First-principles data

Compound & Symmetry & System & Method & Result \\
\hline
orthorhombic KLa$_{2}$MnO$_{5}$ & Immm & ↑↑↓ spin order & AM05 & density of states within about 0.4 eV of the Fermi energy 0.233 states/eV per atom; spin polarization ratio near the Fermi energy 12.08 %; maximum site-projected spin moment 3.595 μB; E − E(FM start) 75.00 meV per Mn atom \\
orthorhombic AlCd$_{5}$Ir$_{6}$ & Immm & - & N12 & density of states within about 0.4 eV of the Fermi energy 0.859 states/eV per atom \\
rhombohedral C$_{4}$Ge$_{3}$Si$_{5}$Sn$_{2}$ & R3m & under 1 GPa pressure & DFT-r2SCAN & density of states within about 0.4 eV of the Fermi energy 0.168 states/eV per atom \\
tetragonal CoNi$_{10}$Rh & I4/mmm & - & DFT-r2SCAN & density of states within about 0.4 eV of the Fermi energy 1.067 states/eV per atom; spin polarization ratio near the Fermi energy -74.14 %; maximum site-projected spin moment 2.117 μB \\